Computed values

Zr substituting for Ca (20-fold site) in Ca3Pd2Au7 (C2/m) (1 in 9) was studied in vdW-DF-C09 (remark: doubtful: it includes the strain energy of another functional's geometry), where its substitution energy E_sub equals 1.90 eV.
A neutral In monovacancy (next to 6 As) in trigonal In3PAs2 (P-3m1, trigonal) (supercell size: 24 atoms, reference: pure elements) was studied in PET-OMat-S (machine-learned potential), where its formation energy equals 1.54 eV.
A Ca-for-Mg substitution (next to 2 Cu, 2 La and 8 Mg) in hexagonal CuLaMg4 (P-62m, hexagonal) (substitution level 1/24) was studied in HSE06 hybrid DFT, where its N(E) within ~0.4 eV of EF equals 0.497 states/eV per atom.
Within r²SCAN+rVV10, a neutral Ni-on-Fe antisite (next to 4 Co, 4 Ni and 4 Pt) in Fe2CoPt2Ni3 (P4mm) (32-atom cell, from the pure elements) (remark: doubtful: it includes the strain energy of another functional's geometry) is found to have a formation energy of 0.77 eV.
Within SevenNet-0 (machine-learned potential), a neutral Fe monovacancy (site 1 of 4) in tetragonal Co2Fe9Mn (P4/mmm, tetragonal) (supercell size: 24 atoms, reference: pure elements) is found to have a formation energy of 1.45 eV.
Hg substituting for Ga in Sc6Ga2N (Fm-3m) (1 in 8) was studied in r²SCAN+SOC, where its substitution energy E_sub equals -0.08 eV.
A Pt-for-Cu substitution in hexagonal Zn3Cu2Y (P6/mmm, hexagonal) (substitution level 1/12) was studied in r²SCAN+SOC, where its N(E) within ~0.4 eV of EF equals 0.444 states/eV per atom.
Within DFT (PBEsol), orthorhombic Al6Co5Ru (Cmmm, orthorhombic) is found to have a ΔEf of -0.63 eV per atom.
A neutral Na monovacancy (site 2 of 2) in trigonal InNa3Cl6 (P-31c, trigonal) (40-atom simulation cell) was studied in DFT (PBEsol), where its theoretical widest band gap in the vicinity of the Fermi level equals 3.865 eV and its theoretical E_LUMO − E_HOMO equals 0.000 eV.
Within DFT (PBEsol), a (001) slab of orthorhombic AuRa2O3 (Immm, orthorhombic) (20.1 Å thick layer) is found to have a N(E) within ~0.2 eV of EF of 0.070 states/eV per atom.
The (100) surface of CaHOF (Pmn21) (5.3 Å film) was studied in HSE06 hybrid DFT, where its γ_surf equals 0.85 J m⁻².
Within HSE06 hybrid DFT, a (110) slab of orthorhombic CuY2Mg2 (Ibam, orthorhombic) (11.5 Å thick layer) is found to have a N(E) within ~0.2 eV of EF of 0.767 states/eV per atom.
Within r2SCAN meta-GGA, FeCoNi4 (P3m1) is found to have a unit-cell parameter a of 2.473 Å and a c lattice constant of 12.22 Å.
Within HSE06 hybrid DFT, a (101) slab of tetragonal PtV (P4/mmm, tetragonal) (15.4 Å thick layer) is found to have a theoretical energy gap of 0.00 eV.
Within r2SCAN meta-GGA, La3Pd (Pnma) is found to have a N(E) within ~0.4 eV of EF of 1.170 states/eV per atom.
rhombohedral Zn3Mg3Se5O (R32, rhombohedral) was studied in MACE-MPA-0+D3(BJ) (machine-learned potential), where its max. Γ phonon freq. (computed cell) equals 524.6 cm^-1.
Within r2SCAN meta-GGA, a (10-11) slab of rhombohedral SnPd2Ti2 (R-3m, rhombohedral) (3.7 Å thick layer) is found to have a N(E) within ~0.2 eV of EF of 0.886 states/eV per atom, a spin polarisation of the electronic states near the Fermi level of 44.47 % and a highest spin moment of any atom of 0.737 Bohr magnetons.
Within vdW-DF2, a 2D sheet of trigonal ZrP2O6F2 (P-3m1, trigonal) (1L) is found to have an ionization energy of 8.35 eV.
Within DFT (PBEsol), trigonal ZnCdBeTe3 (P3m1, trigonal) is found to have a softest optical mode frequency at q = 0 (negative if unstable) of 30.89 cm^-1.
Within r2SCAN meta-GGA, Nb2WSi4Ge2 (C2) is found to have a cell volume per atom of 14.7 Å³ per atom.
A Ni-for-Cu substitution in stannite-type CZGeS (substitution level 1/10) was studied in DFT (PBEsol), where its net spin magnetization integrated over the cell equals 0.979 Bohr magnetons and its highest spin moment of any atom equals 0.542 Bohr magnetons.
A Hf-for-Nb substitution (14-fold site) in trigonal Mo3W2Nb4 (P-3m1, trigonal) (substitution level 1/16) was studied in DFT (PBEsol) (remark: doubtful: the average over energy may be far from the value at the Fermi level itself, and can even change the other way), where its N(E) within ~0.4 eV of EF equals 0.601 states/eV per atom.
Within r²SCAN+SOC, a (101) slab of tetragonal NbSiSb (P4/nmm, tetragonal) (9.9 Å thick layer) is found to have a N(E) within ~0.2 eV of EF of 0.649 states/eV per atom.
Within r²SCAN+SOC, a (100) slab of orthorhombic CaSr2Ba3 (Cmmm, orthorhombic) (13.3 Å thick layer) is found to have a work function Φ of 2.42 eV.
A K-for-Li substitution (site 2 of 2) in hexagonal dilithium peroxide (substitution level 1/16) was studied in PBEsol+D3, where its substitution energy E_sub equals 3.79 eV.
Within DFT (PBEsol), a thin film exposing the (110) face of In2Pd3Sb (≈12-Å-thick layer with the outermost In substituted by Ga, indices in the ordered crystal's lattice basis) is found to have a N(E) within ~0.2 eV of EF of 0.469 states/eV per atom.
A Cu-for-Mn substitution (site 2 of 2) in triclinic MnSb2Te4 (manganese antimony telluride) (P-1, triclinic) (substitution level 1/4) was studied in GAM (remark: not the ground state; doubtful: it includes the strain energy of another functional's geometry), where its substitution energy E_sub equals 1.37 eV.
In experiments on CsH (Fm-3m), the band gap is 4.4 eV (at zero pressure). Within DFT (PBEsol), neutral interstitial Li in hexagonal CsH (caesium hydride) (P-6m2, hexagonal) (36-atom simulation cell) is found to have a theoretical widest band gap in the vicinity of the Fermi level of 2.338 eV and a theoretical E_LUMO − E_HOMO of 0.000 eV.
A sheet of TeAsCl (P3m1) (1 layer) was studied in HSE06+D3(BJ) (remark: doubtful: it includes the strain energy of another functional's geometry), where its ΔEf equals -0.18 eV per atom.
An In-for-Sn substitution in cubic SnPt7 (Fm-3m, cubic) (substitution level 1/4) was studied in rev-vdW-DF2, where its N(E) within ~0.4 eV of EF equals 1.010 states/eV per atom.
Within r2SCAN meta-GGA, tetragonal Au4PdCa5 (P4/mmm, tetragonal) (remark: doubtful) is found to have a N(E) within ~0.2 eV of EF of 0.584 states/eV per atom.
Within r²SCAN+rVV10, the (010) surface of HfNiGe (Pnma) (7.7 Å film) is found to have a work function Φ of 4.46 eV.